{"compound": "zinc-blende boron arsenide", "system": "migration of the Co interstitial, path: the lowest for long-range travel, charge 0", "method": "HSE06", "remark": "not checked against measurements", "lowest eigenvalue of the saddle-point elastic dipole tensor relative to the orientation-averaged ground state (positive for lattice expansion) [eV]": -1.8, "second-largest eigenvalue of the migration dipole tensor P_sad − ⟨Pgs⟩, ground state averaged over its orientations, positive sign for dilation [eV]": 4.7, "largest eigenvalue of ΔPij = Pij(saddle) − ⟨Pij(ground state)⟩ averaged over orientations (positive for lattice expansion) [eV]": 7.5}
{"compound": "W (tungsten)", "space_group": "Im3̄m, cubic", "system": "vanadium–vacancy pair moving on the W sublattice, path: the lowest for long-range travel", "method": "RPBE", "remark": "a rival form or path lies close; the same calculation in PBEsol missed its lab check", "lowest eigenvalue of the saddle-point elastic dipole tensor relative to the orientation-averaged ground state (positive for lattice expansion) [eV]": -5.0, "second-largest eigenvalue of the migration dipole tensor P_sad − ⟨Pgs⟩, ground state averaged over its orientations, positive sign for dilation [eV]": 4.3, "largest eigenvalue of ΔPij = Pij(saddle) − ⟨Pij(ground state)⟩ averaged over orientations (positive for lattice expansion) [eV]": 4.6}
{"compound": "zinc-blende ZnS", "system": "Cu–vacancy pair moving on the Zn sublattice, path: the lowest for long-range travel, charge -2", "method": "PBEsol", "remark": "not checked against measurements", "lowest eigenvalue of the saddle-point elastic dipole tensor relative to the orientation-averaged ground state (positive for lattice expansion) [eV]": -7.2, "second-largest eigenvalue of the migration dipole tensor P_sad − ⟨Pgs⟩, ground state averaged over its orientations, positive sign for dilation [eV]": -1.4, "largest eigenvalue of ΔPij = Pij(saddle) − ⟨Pij(ground state)⟩ averaged over orientations (positive for lattice expansion) [eV]": 2.1}
{"compound": "zinc-blende gallium arsenide", "system": "migration of the Br interstitial, path: the lowest for long-range travel, charge +1", "method": "r2SCAN", "remark": "this method missed its lab check", "lowest eigenvalue of the saddle-point elastic dipole tensor relative to the orientation-averaged ground state (positive for lattice expansion) [eV]": -0.7, "second-largest eigenvalue of the migration dipole tensor P_sad − ⟨Pgs⟩, ground state averaged over its orientations, positive sign for dilation [eV]": -0.1, "largest eigenvalue of ΔPij = Pij(saddle) − ⟨Pij(ground state)⟩ averaged over orientations (positive for lattice expansion) [eV]": 7.3}
{"compound": "wurtzite ZnO", "space_group": "P63mc", "system": "Au migration by the interstitial mechanism, path: the lowest for long-range travel, charge +1", "method": "PBEsol", "remark": "a rival form or path lies close; not checked against measurements", "lowest eigenvalue of the saddle-point elastic dipole tensor relative to the orientation-averaged ground state (positive for lattice expansion) [eV]": -1.9, "second-largest eigenvalue of the migration dipole tensor P_sad − ⟨Pgs⟩, ground state averaged over its orientations, positive sign for dilation [eV]": 0.0, "largest eigenvalue of ΔPij = Pij(saddle) − ⟨Pij(ground state)⟩ averaged over orientations (positive for lattice expansion) [eV]": 1.8}
{"compound": "C", "space_group": "Fd-3m", "system": "In migration by the vacancy mechanism, path: the lowest for long-range travel, on C's site, paired with a vacancy of C, charge -2", "method": "HSE06", "remark": "depends on the cell's size; the same calculation in r2SCAN missed its lab check", "lowest eigenvalue of the saddle-point elastic dipole tensor relative to the orientation-averaged ground state (positive for lattice expansion) [eV]": -24.3, "second-largest eigenvalue of the migration dipole tensor P_sad − ⟨Pgs⟩, ground state averaged over its orientations, positive sign for dilation [eV]": 24.3, "largest eigenvalue of ΔPij = Pij(saddle) − ⟨Pij(ground state)⟩ averaged over orientations (positive for lattice expansion) [eV]": 52.3}
{"compound": "3C-silicon carbide", "system": "Te–vacancy pair moving on the Si sublattice, path: the lowest for long-range travel, charge 0", "method": "PBEsol", "remark": "depends on the cell's size; not checked against measurements", "lowest eigenvalue of the saddle-point elastic dipole tensor relative to the orientation-averaged ground state (positive for lattice expansion) [eV]": 2.7, "second-largest eigenvalue of the migration dipole tensor P_sad − ⟨Pgs⟩, ground state averaged over its orientations, positive sign for dilation [eV]": 19.4, "largest eigenvalue of ΔPij = Pij(saddle) − ⟨Pij(ground state)⟩ averaged over orientations (positive for lattice expansion) [eV]": 28.1}
{"compound": "α-tantalum", "system": "vanadium–vacancy pair moving on the Ta sublattice, path: the lowest for long-range travel", "method": "r2SCAN", "remark": "a rival form or path lies close; the same calculation in PBEsol missed its lab check", "lowest eigenvalue of the saddle-point elastic dipole tensor relative to the orientation-averaged ground state (positive for lattice expansion) [eV]": 0.9, "second-largest eigenvalue of the migration dipole tensor P_sad − ⟨Pgs⟩, ground state averaged over its orientations, positive sign for dilation [eV]": 3.0, "largest eigenvalue of ΔPij = Pij(saddle) − ⟨Pij(ground state)⟩ averaged over orientations (positive for lattice expansion) [eV]": 3.0}
{"compound": "bixbyite yttria", "system": "migration of the Ni interstitial, path: the lowest for long-range travel, charge 0", "method": "HSE06", "remark": "not checked against measurements", "lowest eigenvalue of the saddle-point elastic dipole tensor relative to the orientation-averaged ground state (positive for lattice expansion) [eV]": -7.6, "second-largest eigenvalue of the migration dipole tensor P_sad − ⟨Pgs⟩, ground state averaged over its orientations, positive sign for dilation [eV]": -4.4, "largest eigenvalue of ΔPij = Pij(saddle) − ⟨Pij(ground state)⟩ averaged over orientations (positive for lattice expansion) [eV]": -0.7}
{"compound": "theta-aluminum oxide", "space_group": "C2/m, monoclinic", "system": "Sc–vacancy pair moving on the Al sublattice, path: the lowest for long-range travel along one line, charge -3", "method": "HSE06", "remark": "a rival form or path lies close; not checked against measurements", "lowest eigenvalue of the saddle-point elastic dipole tensor relative to the orientation-averaged ground state (positive for lattice expansion) [eV]": -12.9, "second-largest eigenvalue of the migration dipole tensor P_sad − ⟨Pgs⟩, ground state averaged over its orientations, positive sign for dilation [eV]": 8.6, "largest eigenvalue of ΔPij = Pij(saddle) − ⟨Pij(ground state)⟩ averaged over orientations (positive for lattice expansion) [eV]": 10.5}
{"compound": "α-calcium fluoride", "system": "migration of the Ge interstitial, path: the lowest for long-range travel, charge 0", "method": "r2SCAN", "remark": "not checked against measurements", "lowest eigenvalue of the saddle-point elastic dipole tensor relative to the orientation-averaged ground state (positive for lattice expansion) [eV]": -5.7, "second-largest eigenvalue of the migration dipole tensor P_sad − ⟨Pgs⟩, ground state averaged over its orientations, positive sign for dilation [eV]": -3.7, "largest eigenvalue of ΔPij = Pij(saddle) − ⟨Pij(ground state)⟩ averaged over orientations (positive for lattice expansion) [eV]": 7.2}
{"compound": "anatase TiO2", "space_group": "I41/amd", "system": "S migration by the vacancy mechanism, path: the lowest for long-range travel, on O's site, paired with a vacancy of O, charge +2", "method": "r2SCAN", "remark": "a rival form or path lies close; not checked against measurements", "lowest eigenvalue of the saddle-point elastic dipole tensor relative to the orientation-averaged ground state (positive for lattice expansion) [eV]": -3.2, "second-largest eigenvalue of the migration dipole tensor P_sad − ⟨Pgs⟩, ground state averaged over its orientations, positive sign for dilation [eV]": 5.1, "largest eigenvalue of ΔPij = Pij(saddle) − ⟨Pij(ground state)⟩ averaged over orientations (positive for lattice expansion) [eV]": 8.0}